vdW-DF-cx run on Al6 Cu2 Ir1 Pt1 (space group P3m1, no. 156) (remark: doubtful: it includes the strain energy of another functional's geometry) finished: E_f = -0.53 eV per atom
DFT-HSE06 run on Al8 As4 Bi1 P2 Sb1 (space group I-42m, no. 121) finished: computed lowest direct bandgap = 1.484 eV
r²SCAN+D3(BJ) run on Hf1 S2 Te4 Zr2 (space group Cm, no. 8), biaxial ε∥ = -1.2%, (001) plane finished: lattice parameter a = 19.86 Å, lattice constant b = 3.831 Å, lattice parameter c = 6.630 Å, ρ_calc = 6.160 g/cm^3, mean NN distance = 2.684 Å, shortest bond length from Zr to its first coordination sphere = 2.534 Å
DFT-PBEsol run on Ni1 P3 Rh4 Sr2 (space group P-4m2, no. 115) finished: net magnetic moment μ = 0.02 μ_B/atom
LAK run on Ge4 Mo1 W1 (space group F222, no. 22) finished: DOS within ~0.2 eV of EF = 0.365 states/eV per atom
DFT-HSE06 run on Co1 Ge2 (space group Cmce, no. 64) finished: volume per atom = 13.9 Å³/atom
MVS run on C1 Co2 (space group Pnnm, no. 58), [001] axis strained uniaxially by +0.8% finished: DOS within ~0.2 eV of EF = 0.941 states/eV per atom
DFT-HSE06 run on Pb2CdSnSe4 (space group R3m) finished: lattice parameter a = 4.255 Å, lattice parameter c = 41.53 Å, ρ_calc = 7.356 g/cm^3, mean NN distance = 2.973 Å